MgSi$_{4}$C$_{4}$ (space group P$\bar{3}$m1) | r²SCAN+rVV10 | calculated density: 3.15 g/cm^3 | formation energy with respect to competing phases: 54 meV/atom | cohesive energy (E$_{coh}$): 6.00 eV atom⁻¹
SiO2 (space group P42/nmc) | r²SCAN | calculated density: 3.09 g/cm^3 | formation energy with respect to competing phases: 132 meV/atom | cohesive energy (E$_{coh}$): 6.34 eV atom⁻¹ [lab value: SiO2 (amorphous, fused quartz fiber): density 2.2 g/cm³; SiO2 (amorphous, silica glass): cohesive energy 6.42 eV per atom (mean atomisation enthalpy)]
La$_{4}$GeI$_{5}$ (space group C2/m) | r²SCAN+rVV10 | calculated density: 5.48 g/cm^3 | formation energy with respect to competing phases: 10 meV/atom | cohesive energy (E$_{coh}$): 4.37 eV atom⁻¹ | Fermi-level density of states: 0.47 per eV per atom
AgGaSnSiP4 (space group Pc) | r²SCAN | calculated density: 4.36 g/cm^3 | formation energy with respect to competing phases: 28 meV/atom | cohesive energy (E$_{coh}$): 3.60 eV atom⁻¹
Na6Ti7O14 (space group R-3) | r²SCAN | calculated density: 3.93 g/cm^3 | formation energy with respect to competing phases: -5 meV/atom | cohesive energy (E$_{coh}$): 5.73 eV atom⁻¹
CaGaAl3ON4 (space group R3m) | r²SCAN | calculated density: 3.87 g/cm^3 | formation energy with respect to competing phases: 66 meV/atom | cohesive energy (E$_{coh}$): 5.45 eV atom⁻¹
BeGaNS (space group R3m) | r²SCAN | calculated density: 4.09 g/cm^3 | formation energy with respect to competing phases: 75 meV/atom | cohesive energy (E$_{coh}$): 4.48 eV atom⁻¹
HfTaCo$_{2}$SnBi (space group P$\bar{4}$m2) | r²SCAN | calculated density: 12.16 g/cm^3 | formation energy with respect to competing phases: 25 meV/atom | cohesive energy (E$_{coh}$): 5.15 eV atom⁻¹
ordered Rb$_{0.75}$Li$_{0.25}$Br (space group R$\bar{3}$c) | r²SCAN+rVV10 | calculated density: 3.38 g/cm^3 | formation energy with respect to competing phases: 24 meV/atom | cohesive energy (E$_{coh}$): 3.16 eV atom⁻¹
Tl$_{2}$Nb$_{2}$O$_{7}$ (space group Ima2) | r²SCAN | calculated density: 7.67 g/cm^3 | formation energy with respect to competing phases: 23 meV/atom | cohesive energy (E$_{coh}$): 5.51 eV atom⁻¹
Nb$_{3}$V$_{3}$Si$_{2}$ (space group R32) | r²SCAN | calculated density: 6.85 g/cm^3 | cohesive energy (E$_{coh}$): 5.74 eV atom⁻¹ | Fermi-level density of states: 0.853 per eV per atom
CuBO$_{2}$ (space group I$\bar{4}$2d) | r²SCAN | calculated density: 5.51 g/cm^3 | formation energy with respect to competing phases: 232 meV/atom | cohesive energy (E$_{coh}$): 5.54 eV atom⁻¹
Fe$_{3}$Co$_{2}$NiSi$_{2}$ (space group P$\bar{4}$m2) | r²SCAN | calculated density: 7.52 g/cm^3 | formation energy with respect to competing phases: 29 meV/atom | cohesive energy (E$_{coh}$): 5.03 eV atom⁻¹ | Fermi-level density of states: 0.47 per eV per atom
Zr$_{2}$B$_{2}$N (space group P$\bar{6}$m2) | r²SCAN | calculated density: 6.48 g/cm^3 | formation energy with respect to competing phases: 165 meV/atom | cohesive energy (E$_{coh}$): 6.96 eV atom⁻¹ | Fermi-level density of states: 0.26 per eV per atom
Ba$_{3}$PdO$_{4}$ (space group Pnma) | r²SCAN+rVV10 | calculated density: 6.78 g/cm^3 | formation energy with respect to competing phases: 61 meV/atom | cohesive energy (E$_{coh}$): 5.15 eV atom⁻¹
Ta$_{3}$O (space group R$\bar{3}$c) | r²SCAN | calculated density: 15.76 g/cm^3 | formation energy with respect to competing phases: 210 meV/atom | cohesive energy (E$_{coh}$): 7.57 eV atom⁻¹ | Fermi-level density of states: 0.63 per eV per atom
Cs$_{3}$Bi$_{2}$NbV$_{2}$O$_{12}$ (space group C2/c) | r²SCAN | calculated density: 5.42 g/cm^3 | formation energy with respect to competing phases: 30 meV/atom | cohesive energy (E$_{coh}$): 5.10 eV atom⁻¹
BeXeF$_{2}$ (space group C222$_{1}$) | r²SCAN+rVV10 | calculated density: 3.56 g/cm^3 | formation energy with respect to competing phases: 97 meV/atom | cohesive energy (E$_{coh}$): 3.98 eV atom⁻¹
LiTaIrAl (space group F-43m) | r²SCAN | calculated density: 11.75 g/cm^3 | formation energy with respect to competing phases: -129 meV/atom | cohesive energy (E$_{coh}$): 5.81 eV atom⁻¹
Mg2NiIrO6 (space group P21/c) | r²SCAN | calculated density: 6.73 g/cm^3 | formation energy with respect to competing phases: 89 meV/atom | cohesive energy (E$_{coh}$): 4.93 eV atom⁻¹ | Fermi-level density of states: 0.05 per eV per atom
Cr$_{3}$Al$_{2}$Ge$_{4}$ (space group I4/mmm) | r²SCAN | calculated density: 5.56 g/cm^3 | formation energy with respect to competing phases: 252 meV/atom | cohesive energy (E$_{coh}$): 3.54 eV atom⁻¹ | Fermi-level density of states: 0.34 per eV per atom
ZnBe$_{4}$Te$_{5}$ (space group R3m) | r²SCAN | calculated density: 5.16 g/cm^3 | formation energy with respect to competing phases: 19 meV/atom | cohesive energy (E$_{coh}$): 3.27 eV atom⁻¹
CoGe (space group Pnma), non-spin-polarized | r²SCAN | calculated density: 8.52 g/cm^3 | cohesive energy (E$_{coh}$): 4.35 eV atom⁻¹ | Fermi-level density of states: 0.729 per eV per atom [lab value: CoGe (Ni3Sn4 type, C2/m): density 8.24 g/cm³ (pycnometric)]
Hf(SeO$_{3}$)$_{2}$ (space group P$\bar{3}$) | r²SCAN+D4 | calculated density: 5.24 g/cm^3 | formation energy with respect to competing phases: 30 meV/atom
LiCaTiTaO6 (space group P21) | r²SCAN | calculated density: 5.53 g/cm^3 | formation energy with respect to competing phases: 13 meV/atom | cohesive energy (E$_{coh}$): 6.53 eV atom⁻¹
ordered MgSe$_{0.75}$S$_{0.25}$ (space group R3m) | r²SCAN+rVV10 | calculated density: 3.03 g/cm^3 | formation energy with respect to competing phases: 39 meV/atom | cohesive energy (E$_{coh}$): 3.80 eV atom⁻¹
K3Cu3SeS2 (space group Cmcm) | r²SCAN+rVV10 | calculated density: 3.80 g/cm^3 | formation energy with respect to competing phases: 20 meV/atom | cohesive energy (E$_{coh}$): 3.50 eV atom⁻¹
Ca$_{7}$Ge$_{4}$Cl$_{28}$ (space group P$\bar{1}$) | r²SCAN+rVV10 | calculated density: 2.25 g/cm^3 | formation energy with respect to competing phases: 27 meV/atom | cohesive energy (E$_{coh}$): 3.76 eV atom⁻¹
Mg$_{13}$Se$_{7}$S$_{6}$ (space group R$\bar{3}$) | r²SCAN | calculated density: 3.54 g/cm^3 | formation energy with respect to competing phases: 18 meV/atom | cohesive energy (E$_{coh}$): 3.77 eV atom⁻¹
CsIr$_{5}$S$_{8}$ (space group C2/m) | r²SCAN | calculated density: 8.25 g/cm^3 | formation energy with respect to competing phases: 56 meV/atom | cohesive energy (E$_{coh}$): 4.84 eV atom⁻¹
Li$_{2}$Ta$_{2}$TeO$_{9}$ (space group R3c) | r²SCAN | calculated density: 7.40 g/cm^3 | formation energy with respect to competing phases: 7 meV/atom | cohesive energy (E$_{coh}$): 5.74 eV atom⁻¹
KBa$_{3}$Hf$_{2}$Nb$_{2}$O$_{12}$ (space group P4/mmm) | r²SCAN+rVV10 | calculated density: 7.11 g/cm^3 | formation energy with respect to competing phases: 12 meV/atom | cohesive energy (E$_{coh}$): 6.81 eV atom⁻¹ | Fermi-level density of states: 0.10 per eV per atom